First-principles data

At the HSE06 hybrid DFT level, interstitial W in alpha-Al2O3 (R-3c) (net spin 0 μB at charge 0 and 1 μB at charge -1) (remark: a lower electronic state was found; one charge is never the lowest (negative U); one vibration describes it poorly; from an extrapolated curve; such barriers missed their lab check, and real ones can be far lower) shows a classical electron capture barrier at charge 0 from the configuration coordinate diagram of 0.84 eV, an electron capture barrier from Marcus theory (initial charge state 0) of 0.40 eV and a Marcus-theory energy barrier to hole capture, initial charge -1 of 1.75 eV. According to r2SCAN meta-GGA, the C-H pair (C_O–H_i) in ordered Hf0.5Zr0.5O2 (Pc) (1Hf+2Zr-coordinated O site (mean 2.11 Å), net spin polarization 0 μB in the +3 charge state and 1 μB in the +2 charge state, +2 state taken in its metastable configuration) (remark: it has rearranged away from the named sites; one charge is never the lowest (negative U); from an extrapolated curve; such barriers missed their lab check, and real ones can be far lower) has a classical electron capture barrier at charge +3 from the configuration coordinate diagram of 0.02 eV and an electron capture barrier from Marcus theory (initial charge state +3) of 0.00 eV. At the DD-r²SCAN level, the P-F pair (P_N–F_i) in wurtzite GaN (total magnetization (μB): 1 for q = +2, 0 for q = +1, metastable minimum for q = +1) (remark: it has rearranged away from the named sites; one charge is never the lowest (negative U); such barriers missed their lab check, and real ones can be far lower) shows a classical electron capture barrier at charge +2 from the configuration coordinate diagram of 1.22 eV, an electron capture barrier from Marcus theory (initial charge state +2) of 0.41 eV, a height of the crossing point above the initial-state minimum in the configuration coordinate diagram, hole capture at q = +1 of 0.44 eV and a Marcus-theory energy barrier to hole capture, initial charge +1 of 0.47 eV. At the HSE06 hybrid DFT level, Pb on Zr's site in monoclinic ZrO2 (P21/c) (net spin 1 μB at charge +1 and 0 μB at charge 0) (remark: the host also self-traps holes; from an extrapolated curve; such barriers missed their lab check, and real ones can be far lower) shows a height of the crossing point above the initial-state minimum in the configuration coordinate diagram, hole capture at q = 0 of 0.14 eV and a Marcus-theory energy barrier to hole capture, initial charge 0 of 0.17 eV. At the r2SCAN meta-GGA level, the C-H pair (C_i–H_i) in 4H-CSi (net magnetization 0 μB (q = +1), 1 μB (q = 0)) (remark: from an extrapolated curve; such barriers missed their lab check, and real ones can be far lower) shows a classical electron capture barrier at charge +1 from the configuration coordinate diagram of 0.92 eV. According to HSE06 hybrid DFT, an Au atom occupying a Ti lattice site (AuTi) in rutile O2Ti (magnetic moment 1 μB in charge state 0 and 0 μB in charge state -1, metastable configuration in charge states 0 and -1) (remark: one charge is never the lowest (negative U); depends on the cell's size; a lower state was found; from an extrapolated curve; such barriers missed their lab check, and real ones can be far lower) has a classical electron capture barrier at charge 0 from the configuration coordinate diagram of 0.20 eV. According to HISS, the Al-O pair (Al_Zn–O_i) in GaInO4Zn (P2/m) (cation-ordered structure, total magnetic moment 0 μB for q = +1 and 1 μB for q = 0, metastable configuration at q = +1) (remark: a lower electronic state was found; one charge is never the lowest (negative U); such barriers missed their lab check, and real ones can be far lower) has a height of the crossing point above the initial-state minimum in the configuration coordinate diagram, hole capture at q = 0 of 0.05 eV. According to r2SCAN meta-GGA, a Re atom occupying an Al lattice site (ReAl) in wurtzite AlN (net magnetization 1 μB (q = +3), 2 μB (q = +2)) (remark: such barriers missed their lab check, and real ones can be far lower) has a height of the crossing point above the initial-state minimum in the configuration coordinate diagram, hole capture at q = +2 of 0.10 eV and a Marcus-theory energy barrier to hole capture, initial charge +2 of 0.10 eV. According to DD-r²SCAN, the Cu-vacancy pair (CuZn–VO) in zincite (OZn) (net magnetization 1 μB (q = 0), 0 μB (q = -1)) (remark: one charge is never the lowest (negative U); the carrier changes its orbital on the way; such barriers missed their lab check, and real ones can be far lower) has a classical electron capture barrier at charge 0 from the configuration coordinate diagram of 0.01 eV, an electron capture barrier from Marcus theory (initial charge state 0) of 0.01 eV and a Marcus-theory energy barrier to hole capture, initial charge -1 of 0.40 eV. According to HISS, a N atom occupying an O lattice site (NO) in o-HfO2 (Pca21) (O site surrounded by 4 Hf atoms averaging 2.18 Å away, m_tot(q = 0) = 1 μB, m_tot(q = -1) = 0 μB, q = 0 not in its ground-state configuration) (remark: such barriers missed their lab check, and real ones can be far lower) has a classical electron capture barrier at charge 0 from the configuration coordinate diagram of 2.06 eV, an electron capture barrier from Marcus theory (initial charge state 0) of 2.13 eV and a Marcus-theory energy barrier to hole capture, initial charge -1 of 0.14 eV. At the DD-r²SCAN level, a N atom occupying an O lattice site (NO) in hexagonal La2O3 (net magnetization 0 μB (q = +5), 1 μB (q = +4)) (remark: an unsure charge correction; such barriers missed their lab check, and real ones can be far lower) shows a classical electron capture barrier at charge +5 from the configuration coordinate diagram of 1.93 eV and an electron capture barrier from Marcus theory (initial charge state +5) of 1.73 eV. At the HISS level, a S atom occupying an O lattice site (SO) in beta-Ga2O3 (3-fold Ga-coordinated O site, mean distance 1.91 Å, total magnetic moment 1 μB for q = +3 and 0 μB for q = +2) (remark: one charge is never the lowest (negative U); the host also self-traps holes; such barriers missed their lab check, and real ones can be far lower) shows a height of the crossing point above the initial-state minimum in the configuration coordinate diagram, hole capture at q = +2 of 0.00 eV and a Marcus-theory energy barrier to hole capture, initial charge +2 of 0.01 eV.